r²SCAN+rVV10 with HSE06 band edges run on ZnGa2S4(100) (I-4)/BiVO4(010) (C2/c) finished: band offset VBM(ZnGa2S4) − VBM(BiVO4) = 0.906 eV, band offset CBM(ZnGa2S4) − CBM(BiVO4) = 1.34 eV
r²SCAN+rVV10 run on Cs(100) (Im-3m) on top of YSe(100) (Fm-3m) finished: work of separation W_sep = 0.282 J/m^2, shortest distance across the interface = 3.57 Å, work function difference (Cs minus YSe) = -0.653 eV
r2SCAN run on Li2CuSn (F-43m) finished: work of adhesion to MgO(001) (r2SCAN) = 0.33 J/m^2, interfacial excess energy per unit area in contact with MgO(001) at the r²SCAN level = 1.60 J/m^2, r2SCAN adhesion-to-cohesion ratio on the (001) surface of MgO = 0.20
r²SCAN+rVV10 run on TiAl(110) (P4/mmm) on top of SrNb2O6(011) (P2_1/c) (remark: this method failed a lab check: work of separation) finished: work of separation W_sep = 0.838 J/m^2
r²SCAN+rVV10 with HSE06 band edges run on HfO2(100) (Pca2_1) contacted by HfC(100) (Fm-3m) (remark: this method failed a lab check: a barrier's change between two metals on one substrate) finished: Schottky barrier Φn = 2.47 eV, Schottky barrier Φp = 3.57 eV
r²SCAN+rVV10 with HSE06 band edges run on F-43m BP(110) on P2/c MgWO4(010) finished: band offset VBM(BP) − VBM(MgWO4) = 2.97 eV, band offset CBM(BP) − CBM(MgWO4) = 0.109 eV
r²SCAN+rVV10 run on GdAlO3(001) (Pnma) on top of Si(110) (Fd-3m) finished: work of separation W_sep = 2.18 J/m^2, shortest distance across the interface = 1.77 Å, potential step due to the interface dipole = -2.48 eV
r²SCAN+rVV10 run on Ta3B2(110) (P4/mbm) on top of Ag(111) (Fm-3m) finished: work of separation W_sep = 3.03 J/m^2, shortest distance across the interface = 2.65 Å, work function difference (Ta3B2 minus Ag) = 0.452 eV
r²SCAN+rVV10 run on SiTe2(10-10) (P-3m1) on top of AlN(10-10) (P6_3mc) finished: shortest distance across the interface = 1.74 Å, potential step due to the interface dipole = 0.393 eV
r²SCAN+rVV10 run on Fm-3m HfC(100) on F-43m AgI(100) (remark: this method failed a lab check: work of separation) finished: work of separation W_sep = 0.732 J/m^2
r²SCAN+rVV10 run on In(110) (I4/mmm) on top of HfGe2(010) (Cmcm), coincidence cell 2 finished: work of separation W_sep = 1.68 J/m^2, shortest distance across the interface = 2.81 Å, work function difference (In minus HfGe2) = 0.197 eV
r²SCAN+rVV10 with HSE06 band edges run on WS2(0001) (P6_3/mmc)/Sr3P2O8(0001) (R-3m) finished: band offset VBM(WS2) − VBM(Sr3P2O8) = 0.538 eV, band offset CBM(WS2) − CBM(Sr3P2O8) = -5.49 eV
r²SCAN+rVV10 with HSE06 band edges run on ScAuSn(110) (F-43m)/Sb2S3(100) (Pnma) finished: band offset VBM(ScAuSn) − VBM(Sb2S3) = 0.986 eV, band offset CBM(ScAuSn) − CBM(Sb2S3) = -0.644 eV
r2SCAN run on Sr3PdBi2 (Pnma) finished: net spin moment = 0.00 Bohr magnetons per atom
r2SCAN run on Ti5Si4 (Pnma) finished: bulk modulus = 150 GPa
HSE06 with r²SCAN's spin-orbit shift run on bilayer with ZrSe2 on top of WSeS finished: computed energy gap of WSeS = 1.90 eV, computed energy gap of ZrSe2 = 1.08 eV
r²SCAN+rVV10 with HSE06 band edges run on GdScO3(001) (Pnma) contacted by Nb(110) (Im-3m) (remark: this method failed a lab check: a barrier's change between two metals on one substrate; 4f levels left out) finished: Schottky barrier Φn = 1.81 eV, Schottky barrier Φp = 4.47 eV
r²SCAN+rVV10 with HSE06 band edges run on TcP3(100) (Pnma)/Zn3Mo2O9(001) (P2_1/m) finished: band offset VBM(TcP3) − VBM(Zn3Mo2O9) = 2.09 eV, band offset CBM(TcP3) − CBM(Zn3Mo2O9) = -1.37 eV
r²SCAN+rVV10 run on Y3TaO7(110) (C222_1) on top of MoTe2(0001) (P6_3/mmc) finished: work of separation W_sep = 0.487 J/m^2, shortest distance across the interface = 3.22 Å, potential step due to the interface dipole = 0.120 eV
HSE06 with r²SCAN's spin-orbit shift run on bilayer with PtTeSe on top of Mo0.5W0.5S2 finished: computed energy gap of Mo0.5W0.5S2 = 2.05 eV, computed energy gap of PtTeSe = 1.13 eV
r²SCAN+rVV10 with HSE06 band edges run on BeAl2O4(100) (Pnma) contacted by WC(10-10) (P-6m2) (remark: this method failed a lab check: a barrier's change between two metals on one substrate) finished: Schottky barrier Φn = 5.52 eV, Schottky barrier Φp = 2.89 eV
r²SCAN with HSE06 band edges run on Hf3Ge2/Si(100) interface finished: Schottky barrier Φn = 0.234 eV, Schottky barrier Φp = 0.885 eV
r2SCAN run on TiW (Cmmm) (remark: the magnetic order is undecided) finished: largest local moment = 0.10 μB, magnetic polarization J = 0.05 T, Fermi-level spin polarization magnitude = 3 %, energy gain of the FM state over the most stable alternative spin configuration = 0.0 meV per magnetic atom
r²SCAN+rVV10 with HSE06 band edges run on InGaAs2(100) (P-4m2) [zincblende (110)]/CsAuCl3(112) (I4/mmm) finished: band offset VBM(InGaAs2) − VBM(CsAuCl3) = 0.884 eV, band offset CBM(InGaAs2) − CBM(CsAuCl3) = 0.604 eV